Calculated properties

Within HSE12s, CdLa3O (Pm-3m) (+2% uniaxial strain along [110]) is found to have a calculated band gap of 0.0 eV.